Simulation summary

Within PET-OMAD-S (machine-learned potential), Sr$_{2}$Br$_{2}$ClI in P3m1, No. 156 (remark: doubtful: the cell and its end members may not have kept one structure) is found to have an energy of mixing from Sr2Br3I and Sr2Cl3I in the P-6m2 structure of 10.28 meV/atom.